Calculated properties

1. Rb2TeBrF6 (Fm-3m, No. 225): DFT (r2SCAN) ρ 3.423 g/cc, average nearest-neighbour interatomic distance 2.397 Å, lattice constant a 9.849 Å, Rb-site bond length averaged over the 12 nearest neighbours 3.512 Å
2. Cs2AgYI6 (P4/mmm): DFT (r2SCAN) ρ 4.452 g/cc, average nearest-neighbour interatomic distance 3.183 Å, lattice constant a 6.034 Å, c 12.54 Å, Y-site bond length averaged over the 6 nearest neighbours 3.000 Å